Simulation summary

Task: estimate the HSE03 result for boron monoselenide (R-3m) (at 1 GPa).
Answer: conduction-band effective mass 0.33 mₑ

Q: What does SevenNet-0 (machine-learned potential) give for BHf4N3 (Pm-3m)?
A: The longitudinal wave speed cL in a polycrystal is 5.868 km s⁻¹, the S-wave velocity of the polycrystalline material is 3.094 km s⁻¹ and the elastic-constant Debye temperature TD is 446.9 K.